DFT results

Compound; Symmetry; Case; Functional; Remark; Result
Al2NP; P3m1, no. 156; -; BLYP; -; lowest zone-center optical phonon frequency (negative if imaginary) 155.1 cm⁻¹
ordered Ta0.5Nb0.5C; P-6m2, no. 187; (11-20) surface plane, 7.8 Å film; PBE; -; calculated band-gap energy 0.00 eV
SnTiS2Se2; -; Bi(Sn) defect in a sheet, 25% Bi; r²SCAN; -; "thickness between the outermost atoms 3.110 Å; mean distance between the dopant and its 6 nearest neighbours 2.803 Å; change in the in-plane area per atom 1.058 %"
ε-InAu3; -; -; PBE; -; D(E) averaged from about 0.2 eV below to about 0.2 eV above EF 0.299 states/eV per atom
ordered Ge1.5Si1.5N4; P-6, no. 174; Ge(i)^× defect, 28-atom cell, from the pure elements; rVV10; doubtful: it includes the strain energy of another functional's geometry; ΔEf 5.10 eV
Bi2Au; Fm-3m, no. 225; (111) surface plane, 12.3 Å film; PBE; -; "average nearest-neighbour interatomic distance 3.052 Å; film thickness t from the outermost nuclear positions 10.18 Å; shortest nearest-neighbor distance 3.036 Å"
ordered Mg0.8Zn0.2O; Immm, no. 71; Cl(O) defect (site 1 of 3), 1 in 25; PBEsol; -; "lattice parameter a 3.030 Å; cell length b 4.276 Å; lattice parameter c 15.18 Å; mean distance between the dopant and its 6 nearest neighbours 2.377 Å; ΔV_atom/V_atom 4.309 %"
ordered In0.5Al0.5N; P3m1, no. 156; (11-20) surface plane, 8.3 Å film; PBEsol+D3; doubtful: it includes the strain energy of another functional's geometry; E_surf 1.77 J m⁻²
MgCa3F8; Pm-3m, no. 221; -; PBEsol; doubtful: the cell and its end members may not have kept one structure; enthalpy of mixing ΔH_mix from the Fm-3m end members CaF2 and MgF2 27.48 meV per atom
FeSbO4; Cmmm; neutral Fe vacancy, 24-atom cell, from the pure elements; r²SCAN; doubtful: it includes the strain energy of another functional's geometry; ΔEf 8.77 eV
Sc3Ga5BAl3N12; P31m; -; MACE-MPA-0 (machine-learned potential); -; bulk modulus B 156 GPa
PtS; P42/mmc; (101) surface, 12.1 Å film; PBEsol; -; conduction band minimum below the vacuum level 4.94 eV
Ga2Al2As3Sb; R3m; -; PET-OMat-S (machine-learned potential); -; lowest zone-center optical phonon frequency (negative if imaginary) 46.78 cm⁻¹
PdSr2O3; -; (001)-oriented slab, about 13 Å thick; optB88-vdW; -; conduction band minimum below the vacuum level 2.46 eV
Heusler Pd2LiGe; -; (110) surface plane, 4.2 Å film; r²SCAN; -; electron work function 4.02 eV
WTaSSe3; P3m1, no. 156; Ta(W)^× defect, 24-atom cell; PBE+D3(BJ); -; "average outward movement of the atoms coordinating the defect site 0.025 Å; maximum atomic displacement in the host lattice 0.035 Å"